- gaseous TaCl4Br: PBE0-D3(BJ) d_min(Ta-Cl), central atom to ligand 2.265 Å, upper end of the range of central Ta to ligand Cl distances 2.313 Å, r(Ta-Br) between the central atom and the ligand 2.416 Å, intrinsic atomic orbital charge on the central Ta 1.25 e, Q_Bader of the central Ta 2.55 e
- gaseous TaCl4(OSiMe3), name: tetrachloro(trimethylsiloxo)tantalum: ωB97X-D3(BJ) shortest centre–ligand Ta–Cl bond distance 2.301 Å, longest Ta(center)–Cl(ligand) distance 2.346 Å, Ta-O internuclear distance 1.810 Å, smallest ∠(Cl–Ta–Cl) 88 deg, ∠(Cl–Ta–Cl)_max 171 deg, smallest Cl–Ta–O bond angle 93 deg
- gaseous TaCl4(NEt2): PBE0-D3(BJ) d_min(Ta-Cl), central atom to ligand 2.310 Å, upper end of the range of central Ta to ligand Cl distances 2.338 Å, r(Ta-N) between the central atom and the ligand 1.896 Å, intrinsic atomic orbital charge on the central Ta 1.37 e, Q_Bader of the central Ta 2.62 e
- gaseous TaCl4Br⁺, doublet, cation of: bromotetrachlorotantalum: ωB97X-D3(BJ) shortest centre–ligand Ta–Cl bond distance 2.210 Å, longest Ta(center)–Cl(ligand) distance 2.335 Å, Ta-Br internuclear distance 2.631 Å, smallest Br–Ta–Cl bond angle 65 deg, maximum Br-Ta-Cl angle 156 deg, smallest ∠(Cl–Ta–Cl) 91 deg
- gaseous TaCl5(PMe3)⁻, doublet, anion of: pentachloro(trimethylphosphine)tantalum: ωB97X-D3(BJ) shortest centre–ligand Ta–Cl bond distance 2.367 Å, longest Ta(center)–Cl(ligand) distance 2.428 Å, Ta-P internuclear distance 2.597 Å, smallest ∠(Cl–Ta–Cl) 89 deg, ∠(Cl–Ta–Cl)_max 175 deg, smallest Cl–Ta–P bond angle 77 deg
- gaseous TaCl4(NEtMe)⁻, doublet, anion of: tetrachloro(ethylmethylamido)tantalum: ωB97X-D3(BJ) shortest centre–ligand Ta–Cl bond distance 2.371 Å, longest Ta(center)–Cl(ligand) distance 2.432 Å, Ta-N internuclear distance 1.963 Å, smallest ∠(Cl–Ta–Cl) 88 deg, ∠(Cl–Ta–Cl)_max 171 deg, smallest Cl–Ta–N bond angle 94 deg
- gaseous TaCl4Br⁻, doublet, anion of: bromotetrachlorotantalum: ωB97X-D3(BJ) shortest centre–ligand Ta–Cl bond distance 2.324 Å, longest Ta(center)–Cl(ligand) distance 2.403 Å, Ta-Br internuclear distance 2.482 Å, smallest Br–Ta–Cl bond angle 90 deg, maximum Br-Ta-Cl angle 117 deg, smallest ∠(Cl–Ta–Cl) 90 deg
- gaseous TaCl5(NCMe), name: (acetonitrile)pentachlorotantalum: ωB97X-D3(BJ) shortest centre–ligand Ta–Cl bond distance 2.261 Å, longest Ta(center)–Cl(ligand) distance 2.326 Å, Ta-N internuclear distance 2.292 Å, smallest ∠(Cl–Ta–Cl) 89 deg, ∠(Cl–Ta–Cl)_max 165 deg, smallest Cl–Ta–N bond angle 82 deg
- gaseous TaCl3(OH)⁻, singlet, anion of: trichloro(hydroxo)tantalum: ωB97X-D3(BJ) shortest centre–ligand Ta–Cl bond distance 2.354 Å, longest Ta(center)–Cl(ligand) distance 2.402 Å, Ta-O internuclear distance 1.924 Å, smallest ∠(Cl–Ta–Cl) 88 deg, ∠(Cl–Ta–Cl)_max 179 deg, smallest Cl–Ta–O bond angle 86 deg
- gaseous TaCl4(NMe2), name: tetrachloro(dimethylamido)tantalum: ωB97X-D3(BJ) shortest centre–ligand Ta–Cl bond distance 2.310 Å, longest Ta(center)–Cl(ligand) distance 2.338 Å, Ta-N internuclear distance 1.900 Å, smallest ∠(Cl–Ta–Cl) 87 deg, ∠(Cl–Ta–Cl)_max 167 deg, smallest Cl–Ta–N bond angle 96 deg
- gaseous TaCl4(SMe), name: tetrachloro(methanethiolato)tantalum: ωB97X-D3(BJ) shortest centre–ligand Ta–Cl bond distance 2.278 Å, longest Ta(center)–Cl(ligand) distance 2.307 Å, Ta-S internuclear distance 2.336 Å, smallest ∠(Cl–Ta–Cl) 92 deg, ∠(Cl–Ta–Cl)_max 172 deg, smallest Cl–Ta–S bond angle 82 deg
- gaseous TaCl5(PH3), name: pentachloro(phosphine)tantalum: ωB97X-D3(BJ) shortest centre–ligand Ta–Cl bond distance 2.272 Å, longest Ta(center)–Cl(ligand) distance 2.336 Å, Ta-P internuclear distance 2.662 Å, smallest ∠(Cl–Ta–Cl) 88 deg, ∠(Cl–Ta–Cl)_max 162 deg, smallest Cl–Ta–P bond angle 78 deg
- gaseous TaCl4(acac)⁻, doublet, anion of: (acetylacetonato)tetrachlorotantalum: ωB97X-D3(BJ) shortest centre–ligand Ta–Cl bond distance 2.377 Å, longest Ta(center)–Cl(ligand) distance 2.404 Å, Ta–O distance (center to ligand) 1.951 Å, smallest ∠(Cl–Ta–Cl) 91 deg, ∠(Cl–Ta–Cl)_max 178 deg, smallest Cl–Ta–O bond angle 89 deg
- gaseous TaCl2(NMe2)3: PBE0-D3(BJ) d_min(Ta-Cl), central atom to ligand 2.346 Å, upper end of the range of central Ta to ligand Cl distances 2.428 Å, d_min(Ta-N), central atom to ligand 1.942 Å, upper end of the range of central Ta to ligand N distances 2.005 Å, intrinsic atomic orbital charge on the central Ta 1.44 e, Q_Bader of the central Ta 2.63 e
- gaseous TaCl4(OSiMe3)⁻, doublet, anion of: tetrachloro(trimethylsiloxo)tantalum: ωB97X-D3(BJ) shortest centre–ligand Ta–Cl bond distance 2.361 Å, longest Ta(center)–Cl(ligand) distance 2.440 Å, Ta-O internuclear distance 1.871 Å, smallest ∠(Cl–Ta–Cl) 88 deg, ∠(Cl–Ta–Cl)_max 176 deg, smallest Cl–Ta–O bond angle 91 deg
- gaseous TaCl4(OCH2CF3)⁺, doublet, rearranged, cation of: tetrachloro(2,2,2-trifluoroethoxo)tantalum: ωB97X-D3(BJ) shortest tantalum–chlorine distance 2.210 Å, Ta-O internuclear distance 1.840 Å
- gaseous TaCl4(Me-amd), Me-amd: N,N'-dimethylacetamidinato: PBE0-D3(BJ) d_min(Ta-Cl), central atom to ligand 2.311 Å, upper end of the range of central Ta to ligand Cl distances 2.344 Å, d_min(Ta-N), central atom to ligand 2.117 Å, upper end of the range of central Ta to ligand N distances 2.120 Å, intrinsic atomic orbital charge on the central Ta 1.42 e, Q_Bader of the central Ta 2.72 e
- gaseous TaCl3(NMe2)2: PBE0-D3(BJ) d_min(Ta-Cl), central atom to ligand 2.317 Å, upper end of the range of central Ta to ligand Cl distances 2.379 Å, r(Ta-N) between the central atom and the ligand 1.929 Å, intrinsic atomic orbital charge on the central Ta 1.40 e, Q_Bader of the central Ta 2.62 e
- gaseous TaCl4(dmp), name: tetrachloro(3-dimethylaminopropyl)tantalum: ωB97X-D3(BJ) shortest centre–ligand Ta–Cl bond distance 2.280 Å, longest Ta(center)–Cl(ligand) distance 2.351 Å, Ta–C distance (center to ligand) 2.183 Å, Ta-N internuclear distance 2.440 Å, smallest C–Ta–Cl bond angle 85 deg, maximum C-Ta-Cl angle 154 deg
- gaseous TaCl5(C2H4): PBE0-D3(BJ) d_min(Ta-Cl), central atom to ligand 2.245 Å, upper end of the range of central Ta to ligand Cl distances 2.313 Å, r(Ta-C) between the central atom and the ligand 2.941 Å, intrinsic atomic orbital charge on the central Ta 1.30 e, Q_Bader of the central Ta 2.62 e
- gaseous TaCl4(OH): PBE0-D3(BJ) d_min(Ta-Cl), central atom to ligand 2.276 Å, upper end of the range of central Ta to ligand Cl distances 2.340 Å, r(Ta-O) between the central atom and the ligand 1.865 Å, intrinsic atomic orbital charge on the central Ta 1.46 e, Q_Bader of the central Ta 2.72 e